Calculated properties

Within r2SCAN+DMFT at 600 K with no U on the anions, paramagnetic, from the conductivity under 0.5 eV, cubic SrNiO$_3$ is found to have an effective plasma frequency ω$_p$ from the DMFT optical spectral weight below 0.5 eV of 4.69 eV. Within r2SCAN meta-GGA, BaCdPF (space group P4/nmm, no. 129) is found to have a net spin moment of 0.00 Bohr magnetons per atom. Within r2SCAN meta-GGA, Y$_6$FeSi$_2$S$_{14}$ (space group P3, no. 143) (remark: the magnetic order is undecided) is found to have a net spin moment of 0.17 Bohr magnetons per atom. K$_2$S$_3$ (space group Cmc2$_1$, no. 36) was studied in r2SCAN+rVV10, where its computed VBM–CBM gap equals 1.56 eV. Within r2SCAN meta-GGA, Sr2ZnS3 (space group Pnma) is found to have a net spin moment of 0.00 Bohr magnetons per atom. BiCrTeO6 (space group P-31c) was studied in r2SCAN meta-GGA, where its modulus of elasticity in shear equals 71 GPa and its Young's modulus (Y) equals 185 GPa. Within HSE06 hybrid DFT, Zr3O3N2 (space group Cmcm) is found to have a lattice thermal conductivity along the a axis at 300 K from the Boltzmann transport equation with HSE06 of 16.35 W m⁻¹ K⁻¹, a HSE06 phonon thermal conductivity in the b direction at 300 K from Boltzmann transport theory of 12.77 W m⁻¹ K⁻¹, a lattice thermal conductivity along the c axis at 300 K (BTE, HSE06) of 17.95 W m⁻¹ K⁻¹, a κ-weighted median phonon MFP (HSE06, BTE, 300 K) of 91.8 nm, a direction-averaged LTC in the isotopically pure limit at 300 K (phonon BTE at the HSE06 level) of 15.87 W m⁻¹ K⁻¹ and a four-phonon scattering fraction for heat-carrying phonons at 300 K (BTE, HSE06) of 4.5 %. Within r2SCAN's bands fitted to HSE06's (with spin-orbit coupling), Y$_3$AlS$_6$ (space group Cmc2$_1$, no. 36) is found to have a bandgap of the input band structure (HSE06 with SOC) of 3.18 eV.